Calculated properties

Formula; Space group; Case; Theory; Remark; Result
ordered ScGa₂.₅Al₀.₅; Pbam; neutral Sc vacancy (V_{Sc}), 32-atom supercell; r²SCAN+SOC; -; density of states within about 0.4 eV of the Fermi level 0.340 states/eV per atom
Hf₃VC₂As₂; P3m1; neutral Hf vacancy (Vac_{Hf}) (site 3 of 3), 32-atom supercell; r²SCAN+SOC; -; density of states within about 0.4 eV of the Fermi level 0.444 states/eV per atom
K₄H₃F; I4/mmm; neutral H vacancy (V_{H}) (site 2 of 2), 32-atom supercell; PBEsol+D3(BJ); -; "net spin moment of the cell 1 μB; largest spin moment on one atom 0.016 μB"
MgLa₅Sc₂; I4mm; neutral antisite Sc on the Mg sublattice (Sc_{Mg}), supercell size: 32 atoms, reference: pure elements; PBEsol; -; formation energy 0.10 eV
Sc₅Rh₆Ga; Immm; neutral Sc vacancy (V_{Sc}) (site 3 of 3), supercell size: 24 atoms, reference: pure elements; vdW-DF3-opt1; doubtful: it includes the strain energy of another functional's geometry; formation energy 3.65 eV
Y₄SiPTe₂; P2/m; neutral Y vacancy (V_{Y}) (next to 2 P, 1 Si and 3 Te), supercell size: 32 atoms, reference: pure elements; PET-OMat-S (machine-learned potential); -; formation energy 3.45 eV
(110) La₃Cu surface; P4/mmm; 12.8 Å thick film; HSE06; -; density of states within about 0.2 eV of the Fermi level 1.059 states/eV per atom
Ti4AgZn; -; (110) film, about 8 Å thick; r2SCAN; -; density of states within about 0.2 eV of the Fermi level 1.411 states/eV per atom
(100) SrAuCuGe₂ surface; I-4m2; 10.9 Å thick film; HSE06; -; work function 3.95 eV
HfTiNbN3; P3m1; -; r²SCAN+SOC; -; theoretical band gap 0.00 eV
SrRu2Ge2; I4/mmm; -; HSEsol; -; volume 18.6 Å³ per atom
Y6GaSn2; P-62m; -; r2SCAN; -; "lattice constant a 8.264 Å; lattice constant c 4.321 Å"
NaBa3BiO6; R-3c; F substituting for O, 1 in 24; HSE06; -; substitution energy -1.48 eV
RbAsO2; Pbcm; neutral Li interstitial, 32-atom cell, from the pure elements; HSE06; doubtful: it includes the strain energy of another functional's geometry; formation energy 1.35 eV
Ba₂Sr₃SnS₆; C2; -; PET-MAD-S 1.6 (machine-learned potential); -; volume 29.1 Å³ per atom
NbV₂Mo₃Si₂; C2; -; LDA; -; density of states within about 0.4 eV of the Fermi level 0.517 states/eV per atom